Ti₂Ni₄Pd₅Al (P4/mmm, No. 123) by LDA => calculated band gap 0.00 eV
Na₄O(SO₄) (P2₁, No. 4) by HSE06 => calculated band gap 3.89 eV
TeO₂ (tellurium dioxide) (P2/c, No. 13) by HSE06 => calculated band gap 3.77 eV; vs experimental value: TeO2 (P41212): optical gap = 3.5 eV
Zn₂AuScO₄ (P-3m1, No. 164), start: r²SCAN by GW (G0W0@r2SCAN) => calculated band gap 2.43 eV
Si₉C₉F (P-3m1, No. 164) by HSE06 => calculated band gap 2.21 eV
Zn₂SnSiN₄ (Pc, No. 7) by HSE06 => calculated band gap 2.88 eV
Mn2TiO5 (P-1) by HSE06 => calculated band gap 2.64 eV
La₂InAlO₆ (P2₁/c, No. 14) by HSE06 => calculated band gap 5.73 eV
Ti₃Si₂ (P6₃mc, No. 186) by r²SCAN => calculated band gap 0.00 eV
Sn₇Ge₃O₂₀ (Cmmm, No. 65) by HSE06 => calculated band gap 2.99 eV
TlGa₂AlAs₄ (I-4, No. 82) by HSE06 => calculated band gap 0.90 eV
CeGaO₃ (cerium gallate) (R-3c, No. 167) by HSE06 => calculated band gap 3.69 eV
SbO(SO₄)F (P2₁/c, No. 14) by G0W0 with spin-orbit coupling => calculated band gap 6.31 eV
Ba₂MgHgP₂F₂ (P-4m2, No. 115) by r2SCAN+rVV10 => calculated band gap 1.25 eV
Sr₃Ge₂Sb₄ (P2₁/c, No. 14), start: r²SCAN by GW (G0W0@r2SCAN) => calculated band gap 1.06 eV
Li₂FeO₂ (C2/m, No. 12) by HSE06 => calculated band gap 2.93 eV
CrCo6IrAs24 (P-1) by HSE06 => calculated band gap 0.00 eV
Al₂S₃ (aluminum sulfide) (R-3c, No. 167) by HSE06 => calculated band gap 3.38 eV; vs experimental value: Al2S3 (wurtzite): band gap = 4.1 eV (298 K)
LaBi₇Se₁₂ (P2₁/m, No. 11) by r2SCAN+rVV10 => calculated band gap 1.13 eV
Mg₂SnSiAs₄ (I-4, No. 82) by HSE06 => calculated band gap 1.89 eV
Sr2ErNbO6 (C2/m) by r²SCAN (remark: 4f levels left out) => calculated band gap 3.78 eV
GeMoSi₂Te₃O₂F₁₆ (C2, No. 5) by r2SCAN+D4 => calculated band gap 2.20 eV
MgHg₂ (P6₃/mmc, No. 194) by HSE06 => calculated band gap 0.00 eV; vs experimental value: MgHg2 (tI6 (MoSi2), I4/mmm): band gap = 0 eV (a metal, no gap)
SrYAl3O7 (Cmm2) by HSE06 => calculated band gap 5.98 eV